Computed values

1. Pt5Ti (Cmmm): AM05 (remark: doubtful: it includes the strain energy of another functional's geometry) enthalpy of formation -0.6 eV atom⁻¹
2. ordered In0.375Ga0.625P (R3m): AM05 (remark: doubtful: it includes the strain energy of another functional's geometry) enthalpy of formation -0.3 eV atom⁻¹
3. GaCuSeS (Cc): PBEsol enthalpy of formation -0.5 eV atom⁻¹
4. C40 CrSi2 (P6222): r2SCAN enthalpy of formation -0.2 eV atom⁻¹ [measured: formation enthalpy = -83.7 kJ/mol (298 K, Knudsen effusion mass spectrometry)]
5. CdO (R3m): PBEsol enthalpy of formation -1.0 eV atom⁻¹ [measured: CdO (Fm-3m): formation enthalpy = -258.35 kJ/mol (single crystal, 298 K)]
6. Lu2MgO4 (Cmce): optB88-vdW (remark: doubtful: it includes the strain energy of another functional's geometry) enthalpy of formation -3.5 eV atom⁻¹
7. SnAlBaH (P3m1): PET-OMat-S+D3(BJ) (machine-learned potential) enthalpy of formation -0.5 eV atom⁻¹
8. ordered MgHf0.5Zr0.5Cu2 (P4/mmm): r2SCAN enthalpy of formation -0.2 eV atom⁻¹
9. MgSr2P2 (Cmc2_1): r²SCAN+D3(BJ) (remark: doubtful: it includes the strain energy of another functional's geometry) enthalpy of formation -1.2 eV atom⁻¹
10. GaCuMg2Te4 (I-42m): BEEF-vdW enthalpy of formation -0.6 eV atom⁻¹
11. WSrBa2O6 (C2/m): PBEsol enthalpy of formation -2.8 eV atom⁻¹
12. Zr3N4 (C2/m): PBEsol (remark: doubtful: two programs disagree under PBEsol) enthalpy of formation -1.7 eV atom⁻¹
13. NaLiNb2O4 (P-3m1), 1 + 1 superlattice: LDA (remark: doubtful: it includes the strain energy of another functional's geometry) enthalpy of formation -2.7 eV atom⁻¹
14. TiRhBi (F-43m): LDA enthalpy of formation -0.5 eV atom⁻¹
15. IrLa6O12 (R-3): r2SCAN enthalpy of formation -3.1 eV atom⁻¹
16. WZr3N4 (Pmm2): r²SCAN+SOC enthalpy of formation -1.4 eV atom⁻¹